Simulation summary

1. Cd2ZnTe3 in I-4m2, (100) surface, 4.5 Å film: PBEsol EA 3.32 eV
2. ordered Cs0.5Rb0.5H2PO4 in Pm: PBE (remark: doubtful) hole effective mass mh* harmonically averaged over directions 5.119 m_0
3. Zr2TiN3 in P-3m1: PBEsol average DOS within approximately ±0.4 eV of the Fermi level 0.346 states/eV per atom
4. ordered Ge0.5Si0.5O2 in P2_1/c, (010) facet, 8.6 Å film: PBEsol mean distance to the closest neighbouring atom 1.766 Å, film thickness t from the outermost nuclear positions 8.372 Å, minimum distance between any two atoms 1.706 Å
5. Heusler ZrCu2Al, (110) facet, 8.7 Å film: SevenNet-l3i5 (machine-learned potential) surface formation energy 1.51 J/m²
6. SbBr3 in C2/m, Te_{Br} (site 2 of 2), 1 in 24: PBE+D3(BJ) total spin magnetic moment of the cell 1 μB, largest local spin magnetic moment μ_spin 0.407 μB
7. 6H-CdI2 in P-3m1, sheet, 1 layer: HSE06 VBM depth below vacuum 6.96 eV
8. BiSb3Te6 in Cm, nanosheet, 1 layer: PBE+D3(BJ) formation enthalpy 0.11 eV atom⁻¹
9. ordered Cd0.8Zn0.2Se in Cm: PBEsol Se–neighbour distance averaged over the 4 closest atoms 2.593 Å
10. AlAs in Imm2, neutral As vacancy, under -1.6% of biaxial strain in the (110) plane, 32-atom cell, Al-rich: PBEsol energy of formation 2.89 eV
11. TiNb2TaC4 in P2/m, neutral Nb_{Ti}, 32-atom cell, from the pure elements: r2SCAN energy of formation 0.90 eV
12. double perovskite Sr2NiMoO6 in I4/m, N_{O} (4-fold site), 8.33% N: r2SCAN total spin magnetic moment of the cell 3.001 μB, largest local spin magnetic moment μ_spin 1.609 μB
13. Ge3Si in P-3m1, As substituting for Si, 1 in 8: PBE cell length a 4.039 Å, c-axis lattice parameter 13.16 Å, mean dopant–neighbour distance over the 4 closest atoms 2.550 Å, relative change in volume per atom 1.345 %
14. PtCuAl4 in P4/mmm, (101) facet, 10.1 Å film: PBEsol average DOS within approximately ±0.2 eV of the Fermi level 0.399 states/eV per atom
15. zinc-blende GaP in F-43m, (110) facet, 11.5 Å film: PBEsol calculated electronic band gap 1.02 eV [measured: bulk GaP (cubic, F-43m): band gap = 2.26 eV (300 K)]
16. LuZrPtAu3 in Cm: PBEsol (remark: doubtful: it includes the strain energy of another functional's geometry) energy relative to the composition-weighted average of LuZrAu4 and LuZrPt4 in their C2/m forms -65.50 meV per atom
17. In2AlNAs2 in Imm2, neutral H_{i}, 30-atom cell, from the pure elements: r2SCAN energy of formation 0.10 eV
18. ordered CuAl0.5Ga0.5O2 in P-3m1, (11-20) facet, 5.9 Å film: PBE VBM depth below vacuum 4.86 eV
19. SnZnSe2 in R3m: revPBE+D3(BJ) (remark: doubtful: it includes the strain energy of another functional's geometry) formation enthalpy -0.38 eV atom⁻¹
20. ordered Zr0.5Ti0.5Ta6 in R-3: EAM (force field) bulk modulus K 177 GPa
21. wurtzite ZnO in P6_3mc, (10-10) facet, 5.7 Å film: PW91 calculated electronic band gap 1.54 eV [measured: bulk ZnO (wurtzite, P63mc): band gap = 3.44 eV (direct, low temperature)]
22. vacancy-ordered double perovskite Cs2PbCl6: PBE calculated widest band gap in the vicinity of the Fermi level 3.847 eV, calculated HOMO-LUMO energy gap ΔEHL 1.406 eV
23. WTiO4 in I-4m2: PBEsol min. optical phonon freq. at Γ (imag. as negative) 162.2 cm-1
24. In3Al3P2As4 in C222: PBE formation enthalpy -0.37 eV atom⁻¹